Computed values

(100)-oriented tetragonal HfO2 film (P42/nmc) sandwiched between short-circuited silicon-terminated CoSi2(001) electrodes, 8 cation planes thick, clamped to the polar phase's lattice, pseudocubic indices, fourfold axis in the plane along the polar phase's long axis, fluorite-type CoSi2 strained to fit the film, abrupt single-domain model; TASK on r²SCAN+rVV10 geometries (remark: the same calculation in HSE06 missed its lab check; the electrode is strained by up to 5.6%; the film's middle turned polar); n-type Schottky barrier height ΦBn (mean of the two interfaces): 2.57 eV; two-interface average hole barrier Φh: 3.24 eV